DFT results

the oxygen vacancy with an added nitrogen atom near the interface of monoclinic HfO$_2$(001) deposited on amorphous SiO$_2$ (0.7 Å from interface 1 in m-HfO$_2$) was studied in HSE06 (remark: one site in one model; shallow levels aren't counted; includes a wider rearrangement of the stack; probably a metastable form; a more oxidized form may be more stable), where its charge state of lowest formation energy, Fermi level at the CBM of monoclinic HfO$_2$ equals -1 e.